Computed values

Calculations on a neutral magnesium vacancy defect in orthorhombic MgFeF4 (space group Cmmm) (24-site supercell) with PBEsol yield a M_tot per cell of 18 μB and a maximum site-projected spin moment of 3.956 μB.
Calculations on a neutral aluminum vacancy defect in trigonal LiAlS2 (space group P3m1) (36-site supercell) with revPBE+D3(BJ) yield a M_tot per cell of 0.999 μB and a maximum site-projected spin moment of 0.315 μB.
Calculations on gallium substituting for germanium in cristobalite-type GeO2 (space group P41212) (25% Ga doping) with PBEsol yield a M_tot per cell of 1 μB and a maximum site-projected spin moment of 0.187 μB.
Calculations on neutral antisite hafnium on the barium sublattice (site 2 of 2) in orthorhombic Ba3HfTi2O9 (space group Pmm2) (30-site supercell) with r2SCAN yield a M_tot per cell of 2 μB and a maximum site-projected spin moment of 0.308 μB.